First-principles data

With r2SCAN, we obtain for Mn2SnO4 (space group Imma) a calculated E$_{g}$ sampled on the k-grid (possibly larger than the full-zone gap, set to 0 when less than 0.1 eV) of 0.00 eV.
With PBEsol, we obtain for SmRhIn$_{5}$ (space group P4/mmm, No. 123) a cell volume per atom of 23 Å³ per atom.
Calculations on magnesium sulfide (space group P6$_{3}$mc, No. 186) (+1% (0001) biaxial strain) with PBEsol yield a directional harmonic mean hole mass ⟨1/m$_{h}$*⟩⁻¹ of 0.653 m_e, a ΔE vs. the undeformed cell of 1.373 meV atom⁻¹ and a mean biaxial stress (tension positive) of 0.968 GPa.
With r2SCAN, we obtain for Pb$_{2}$SnSe$_{2}$Te (space group Immm, No. 71) a ΔH$_{f}$ of -0.5 eV per atom.